DFT results

BaNiZnAl2 in I4mm by r2SCAN → C33 47.05 GPa, C44 38.79 GPa, VRH Poisson's ratio 0.263, speed of sound (longitudinal, polycrystalline) 3.853 km/s, transverse acoustic velocity v_T in polycrystalline form 2.186 km/s, Debye temperature Θ_D from the average sound velocity 261.1 K
Y2Sc2CSn2 in I4/mmm by PET-OMAD-S (machine-learned potential) → average volume per atom 22.4 Å^3/atom
ScPdP in F-43m by SevenNet-l3i5+D3(BJ) (machine-learned potential) → C11 95.40 GPa, C12 127.3 GPa, C44 12.87 GPa
BaRh2Sn in R-3m, uniaxial strain ε = +0.75% along [0001] by HSE06 (remark: without LO-TO splitting) → highest phonon wavenumber at q = 0 (without LO–TO splitting) 207 cm-1
InHfSb in P4/nmm by HSE06 → formation energy from the elements -0.29 eV per atom
Mg2Rh4AlSi in P4/mmm by WC → DOS within ~0.2 eV of E_F 0.181 states/eV per atom
CoRu3Pd4Si4 in I-42m by r2SCAN → average volume per atom 14.1 Å^3/atom
Zn5S4Te in I-4 by PBEsol → hole conductivity effective mass (directional harmonic mean) 0.347 m0, shear modulus (VRH average) 32.03 GPa, Hill Young's modulus E_H 83.58 GPa, C11 106.8 GPa, C12 49.15 GPa